First-principles data

Q: What does DFT-r2SCAN give for Zn at the Σ11 (332)[1-10] symmetric tilt grain boundary in fcc Cu (substituting for Cu 0.7 Å from the boundary plane, one solute atom per 1.20 nm²) (remark: this method missed its lab check)?
A: The solute segregation energy, referenced to a substitutional site in bulk Cu (negative values favour segregation) is -0.04 eV.

Q: What does DFT-PBEsol give for W at the coincidence interface of Cu(111) with Ru(0001) (one solute atom per 0.72 nm², matched at 13:12 surface cells, rotated by 16.1°, Ru strained by -2.7% and -2.7%) (remark: not checked against measurements; an idealized interface, with no sites tried inside the Ru)?
A: The segregation energy at the most stable site, relative to a substitutional site in bulk Cu (negative = favorable segregation) is -1.33 eV.